Computed values

Al₀.₆₇Sc₀.₃₃N with 8.33% cation-site Ga doping in the layered-hexagonal (h-BN-type) phase, layers held planar, in-plane lattice fixed to that of wurtzite (0001) at -3% biaxial strain, one Al₂₈Sc₁₆Ga₄N₄₈ special quasirandom structure by r2SCAN (remark: not checked against measurements) => film energy relative to the wurtzite-type film 485.9 meV per formula unit
In-Ga-Zn oxide (amorphous, 1:1:2 metal atomic ratio), In atom (bonded to 6 O; 3.34 Å from the defect) at an O vacancy holding one H (charge +1; as H on metal; the missing O was bonded to 1 In, 1 Ga and 2 Zn; nearest metals Zn at 1.9 Å, Ga at 1.9 Å, In at 2.2 Å, Zn at 2.4 Å and In at 3.4 Å) by r2SCAN (remark: such values missed their lab check, which had only other elements; a learned potential made the glass; the sign means little, as η is near 1) => C_Q(¹¹⁵In) 354 MHz, EFG asymmetry parameter η 0.92
reaction Sc(MeCp)3* → Sc(MeCp)2* + (MeCp)* on Al/Sc-terminated Al3Sc(111) by RPBE//rev-vdW-DF2 (remark: this method puts whole depositions too far uphill) => ΔE of reaction with adsorbates at infinite separation -0.15 eV
O vacancy in amorphous Ga–Zn–O with a cation ratio Ga:Zn of 1:2 by DD-PBE0 (remark: a learned potential made the glass; not checked against measurements) => standard deviation over samples of the long-range migration barrier from the deepest site, charge +2 0.27 eV
SiClF₃* → SiClF₂* + F* on the Si-terminated C54-TiSi₂(111) surface by harmonic transition-state theory on rev-vdW-DF2 (remark: this method missed its lab check on barriers; DFT didn't follow the whole path) => log10 of the forward rate constant in s⁻¹ at 200 °C 3.6, log10 of the forward rate constant in s⁻¹ at 300 °C 5.0, log10 of the forward rate constant in s⁻¹ at 400 °C 6.0, 300 °C reverse rate constant per site at unit coverages, log10(k/s⁻¹) 3.0, log10 of the probability of reaction per surface impingement from the gas at 300 °C -8.8
the aqueous cleavage of the Si-O bond of Si(OH)2F-OSi(OH)3 (a cluster model of SiO2) by OH⁻, 2 further explicit waters, etchant at 1 mol/L, associative path by r²SCAN-D4/SMD//B3LYP-D4 (remark: this method missed its lab check) => ΔG of the reactant complex vs. separated reactants (25 °C) -52.8 kJ mol⁻¹, relative Gibbs energy of TS1 (Si-O bond forming and H transfer, 25 °C, separated reactants taken as zero) -18.0 kJ mol⁻¹, ΔG(separated reactants → intermediate adduct) at 25 °C -51.8 kJ mol⁻¹, Gibbs energy at 25 °C of the second transition state, where the silicon–oxygen bond breaks, referenced to infinitely separated reactants -15.0 kJ mol⁻¹, Gibbs free energy of the product complex relative to the separated reactants at 25 °C -40.9 kJ mol⁻¹
gaseous AlCpCl2, name: dichloro(cyclopentadienyl)aluminium by binary-encounter-Bethe (BEB) theory on Hartree-Fock orbitals with an ωB97M-V threshold (remark: not checked against measurements) => total electron-impact ionization cross section at 10 eV 0.0853 Å², total electron-impact ionization cross section at 12 eV 0.685 Å², total electron-impact ionization cross section at 15 eV 2.75 Å², total electron-impact ionization cross section at 20 eV 6.94 Å², total electron-impact ionization cross section at 30 eV 12.9 Å², total electron-impact ionization cross section at 50 eV 17.9 Å²
single gas-phase pair of neutral Li and Lu atoms, pair energy minus the sum of the isolated-atom energies, lowest state found by scalar-relativistic MP2 (remark: not checked against measurements) => interatomic potential energy U(r) at r = 0.9 Å 49.14 eV, interatomic potential energy U(r) at r = 1 Å 32.41 eV, interatomic potential energy U(r) at r = 1.1 Å 21.61 eV, interatomic potential energy U(r) at r = 1.2 Å 14.63 eV, interatomic potential energy U(r) at r = 1.3 Å 10.10 eV, interatomic potential energy U(r) at r = 1.4 Å 7.151 eV
otherwise clean Si(001)-(2×1) surface, band of the Si-H stretch of SiH bonded to three Si (one mode per cell) at the reacting site before the step H* + Cl* → HCl(g) (at neighbouring atoms of two dimers in one row (Si-H and Ge-Cl)), computational cell 2.4 nm² in area by rev-vdW-DF2 => harmonic frequency 2097 cm^-1
boron-doped wurtzite GaN (16.7% of cation sites), (0001) film, +1% epitaxial strain, one Ga₄₀B₈N₄₈ SQS supercell, single-domain state by r²SCAN+rVV10 (remark: not checked against measurements; linear only in small strains; functionals disagree widely) => e33 piezoelectric coefficient -1.12 C m⁻²
the reaction SiHBr3* → SiHBr2* + Br* on Si-terminated tetragonal MoSi2(112) by RPBE//rev-vdW-DF2 (remark: not checked against measurements) => ΔE of reaction with adsorbates at infinite separation -1.38 eV
AlN(0001), with three F for every four top Al atoms, surface Al atom (bonded to 3 N, and to Cl of the adsorbate; 1.7 Å below the adsorbate-free surface's top heavy atom) beside reacted HCl (split into Cl (on Al) and H (on F)), coverage 1.00 per nm² by r²SCAN+rVV10 (remark: the slab has an unscreened polarization field; other products may be lower) => smallest bond length d(Al–N) 1.87 Å, longest Al–N bond length 1.90 Å, Al–Cl(ads) bond length 2.21 Å
gas-phase dissociative ionization e⁻ + S(OH)(OiPr) → S(OH) + OiPr⁺ (rearranged) + 2 e⁻ by PBE0-D3(BJ)//ωB97X-D3(BJ) (remark: not checked against measurements) => minimum energy thermochemically required for the reaction at 0 K 8.33 eV
an isolated pair of neutral Li and Ag atoms, lowest electronic state found, classical scattering by the repulsive part of the potential, by centre-of-mass energy by scalar-relativistic ωB97M-V (remark: not checked against measurements) => elastic momentum-transfer cross section Q_m at 100 eV 2.02 Å², elastic momentum-transfer cross section Q_m at 300 eV 1.05 Å², elastic momentum-transfer cross section Q_m at 1000 eV 0.456 Å², elastic momentum-transfer cross section Q_m at 3000 eV 0.182 Å²
splitting of surface-bound SiHN(C(CH₃)(NCH₃))(CH₃) into surface-bound SiN(C(CH₃)(NCH₃))(CH₃) and one hydrogen adatom on the (111) face of rhodium by r²SCAN+rVV10//rev-vdW-DF2 (remark: not checked against measurements; the slab's lower magnetic state isn't used) => ΔE of reaction with adsorbates at infinite separation -0.25 eV
In-Ga-Zn oxide (amorphous, 1:1:4 metal atomic ratio), O vacancy holding two H (charge +1; as two H on metals; the missing O was bonded to 2 In and 2 Zn; nearest metals Zn at 2.0 Å, In at 2.0 Å, Zn at 2.2 Å, In at 2.9 Å and Ga at 3.0 Å) by HSE06 (remark: not checked against measurements; a learned potential made the glass; the structure isn't a minimum in HSE06) => energy relative to the average of the states with one more and one fewer electron (positive means this form is never stable) 2.20 eV
interface between two Si-terminated fluorite CoSi₂(111) slabs with 8.2 interfacial F atoms per nm², bottom-to-top order, close-packed directions parallel, both leads aligned by LAK + Landauer transport (remark: the same calculation in r2SCAN missed its lab check on sharp joins of pure metals; an idealized interface; a lower structure may exist) => RA 6.31 fΩ m², average reflection probability R 83.8 %, ballistic Landauer conductance per unit area 0.1329 ×10¹⁵ S/m²
the reaction iPr-amd* + CH3CH2OH* → HiPr-amd* + CH3CH2O* on Cu(111), HiPr-amd: N,N'-diisopropylacetamidine, iPr-amd: N,N'-diisopropylacetamidinate by r²SCAN+rVV10//rev-vdW-DF2 (remark: not checked against measurements) => ΔE of reaction with adsorbates at infinite separation -0.31 eV
In-Ga-Zn oxide (amorphous, 1:3:2 metal atomic ratio), In atom (bonded to 4 O and 1 H; to 5 O without the defect; 1.76 Å from the defect) at an O vacancy holding one H (charge -1; as H on metal; the missing O was bonded to 2 In and 1 Ga; nearest metals Ga at 1.8 Å, In at 1.8 Å, In at 2.0 Å, Ga at 3.2 Å and Ga at 3.2 Å) by LAK on r²SCAN geometries (remark: such values missed their lab check, which had only other elements; a learned potential made the glass; it may ionize in a larger cell; metals trap two of the electrons, and in HSE06 such forms are almost never as stable as charge +1) => C_Q(¹¹⁵In) 238 MHz
Mo(HCl)(NH₂) bound to the (001) face of β-Mo₂N terminated by both molybdenum and nitrogen by r²SCAN+rVV10//rev-vdW-DF2 (remark: the same calculation in rev-vdW-DF2 missed its lab check; some starts fell apart, so it may be short-lived) => formation energy ΔE_f with respect to solid molybdenum and gaseous HCl, NH₃ and H₂ -0.01 eV
an extra Na atom in amorphous Y2Si2O7, Fermi level at mid-gap by r2SCAN (remark: not checked against measurements; a learned potential made the glass) => energetically favored charge state 1 e
rupture of the Ti–N bond of Ti(OH)₃-NHTi(OH)₃ (a molecular model of the oxidised surface of titanium nitride) by the HF₂⁻ anion in water, 3 added explicit waters, c(etchant) = 1 mol/L, via initial addition of the new group to the metal by PBE0-D3(BJ)/SMD//B3LYP-D4 (remark: this method missed its lab check; includes the metal's uptake of water; the metal may hold too few waters; forms with a further bridge, which can be much lower, were left out) => ΔG of the reactant complex vs. separated reactants (25 °C) -14.5 kJ mol⁻¹, G(TS1) − G(separated reactants) for Ti–F formation at 25 °C 5.6 kJ mol⁻¹, Gibbs free energy of the first intermediate (bond intact, new non-water ligand on the metal) relative to the separated reactants at 25 °C -41.9 kJ mol⁻¹, Gibbs energy at 25 °C of the second transition state, where the titanium–fluorine bond forms, referenced to infinitely separated reactants -27.6 kJ mol⁻¹, second-intermediate free energy referenced to the free reactants (bond not yet broken, entering group other than water bonded to the metal, 25 °C) -77.9 kJ mol⁻¹, Gibbs energy ΔG of the Ti–N bond-breaking transition state TS3 at 25 °C referenced to infinitely separated reactants -46.0 kJ mol⁻¹
alpha-cristobalite SiO₂ (101) surface, single silanol coverage 4.9 /nm², reaction O-MoCl4* + AlMe3 → O-MoMeCl3* + AlMe2Cl (ligand swap with a co-reactant; following O-H* + MoCl5 → O-MoCl4* + HCl; the grafted Mo is bonded to one O of the surface), slab model with a 1.63 nm² lateral cell by rev-vdW-DF2//r²SCAN+rVV10 (remark: not checked against measurements; no saddle was found; the barrier from the intact adsorbed state is unknown) => energetic span δE, max(E_j − E_i) with state j after state i, desorption included 0.16 eV
polar orthorhombic (Pca21) Hf0.5Zr0.5O2 with Mg on 3.12% of the cation sites and compensating vacancies on 1.56% of the O sites, (111) film at 0% biaxial strain, one quasi-random Zr16Hf15MgO63 cell, uniform polarization reversal through the tetragonal structure by r²SCAN+rVV10 (remark: not checked against measurements) => ferroelectric switching energy barrier 49.0 meV per formula unit, energy of the switched state relative to the initial state, with the dopant sites unchanged 10.6 meV per formula unit, spontaneous polarization P_s (half the switched charge along c) 49.5 μC/cm², out-of-plane spontaneous polarization 28.9 μC/cm²